a Pb adatom on W(100) was studied in r2SCAN+rVV10 (remark: the slab's magnetism may be an artefact), where its distance to the nearest W atom (at its lowest site) equals 2.90 Å, its height above the clean surface's outermost atom (at its lowest site) equals 1.72 Å, its Bader charge (at its lowest site) equals -0.36 e and its magnitude of its Hirshfeld spin moment (at its lowest site) equals 0.00 μB.
the splitting of surface-bound Si3H8 into adsorbed SiH3SiHSiH3 and one hydrogen adatom on the silicon-terminated (112) face of tetragonal MoSi2 precovered with 6.5 bromine atoms per square nanometer (surface cell area 1.24 nm²) was studied in optB88-vdW//rev-vdW-DF2 (remark: not checked against measurements; the surface itself rearranges; the layer rearranges into a higher form than its reference, and a lower one may exist; the layer has a lower arrangement that the search missed), where its reaction energy (each species adsorbed separately) equals 0.08 eV.
Within LAK with a full core hole on r2SCAN geometries, an O atom (neighbours Ga at 2.04 Å (which has 5 O), In at 2.15 Å (6 O), In at 2.18 Å (6 O), In at 2.22 Å (6 O)) in amorphous In-Ga oxide (In:Ga = 3:1) (defect-free, quenched sample 5, 1 eV broadening, energy scale calibrated to ZnO's measured peak) (remark: not checked against measurements; a learned potential made the glass) is found to have a peak cross-section of the O K-edge absorption (1st of 3 peaks) of 1.13 Mb, a peak cross-section of the O K-edge absorption (2nd of 3 peaks) of 0.56 Mb and a peak cross-section of the O K-edge absorption (3rd of 3 peaks) of 0.79 Mb.
Within HSE06//r2SCAN+rVV10, the reaction HF(g) → HF(surface, split or whole) on SrO-terminated, hydroxylated and reconstructed tetragonal SrTiO3(001) surface with two-Sr-bridging OH and lattice OH, after uptake of 3.3 HF per nm² (1.21 nm² surface cell) (remark: not checked against measurements) is found to have a mean reaction energy (from zero up to this coverage) of -1.50 eV and a mean reaction energy (from 1.7 per nm² up to this coverage) of -1.41 eV.
interstitial H near the Al2O3/Si(001) interface (Al2O3 on the lower Si(001) face, interface 2, 7.9 Å into the Si, bonded to 2 Si for q = +1, to 1 Si for q = -1) was studied in HISS (remark: one site in one model; its depth differs with its charge; the same calculation in HSE06 missed its lab check), where its effective correlation energy U (charge 0) equals -0.15 eV.
Within rev-vdW-DF2//r2SCAN+rVV10, the etch step (*N)3SiF + HF(g) + HF(g) → (*N)2SiF2 + *NH + HF(g) (HF breaking the Si-N back bond, with a second HF as the proton's relay) on amorphous Si3N4 surface bearing 4.3 fluorine atoms and 4.3 NH groups per square nanometer (1.16 nm² slab cell, reaction at the Si with starting bonds of 1.58 Å to F and 1.73, 1.77 and 1.80 Å to N, of which the 1.80 Å one is cleaved) (remark: r2SCAN+rVV10 missed its lab check on barriers; a lower path may exist; its edge-sharing tetrahedra may be unusually reactive; one patch of a glass that a learned potential made; one site of one small amorphous model; the surface is metastable, as it has a lower form) is found to have an activation barrier (from the adsorbed state) of 1.34 eV, a transition-state energy (relative to the separated reactants) of 0.24 eV and a reverse barrier (from the adsorbed products) of 2.69 eV.
An O atom (bonded to 2 Ga and 1 Zn; 3.19 Å from the defect) at an O vacancy with one H 2.2 Å away (charge -1; as H on metal; the missing O was bonded to 1 Ga and 3 Zn; the metals nearest to the vacant site are Zn at 1.5 Å, Zn at 1.9 Å, Zn at 2.1 Å, Ga at 2.3 Å and Ga at 3.4 Å) in a-Ga-Zn-O (cation ratio Ga:Zn = 1:1) was studied in DFT-r2SCAN (remark: such values missed their lab check; a learned potential made the glass; the structure isn't a minimum in HSE06; metals trap two of the electrons), where its quadrupole coupling C_Q of ¹⁷O equals 5.26 MHz and its field-gradient asymmetry η equals 0.17.
Within LAK on r2SCAN geometries, an O atom (bonded to 2 In and 1 Zn; 3.59 Å from the defect) at an O vacancy (charge 0; the missing O was bonded to 1 In and 3 Zn; nearest metals In at 1.8 Å, Zn at 1.9 Å, Zn at 2.1 Å, Zn at 2.7 Å and Zn at 3.7 Å) in amorphous indium gallium zinc oxide with an atomic ratio of In:Ga:Zn = 5:1:6 (remark: such values missed their lab check; a learned potential made the glass) is found to have a quadrupole coupling C_Q of ¹⁷O of 3.06 MHz.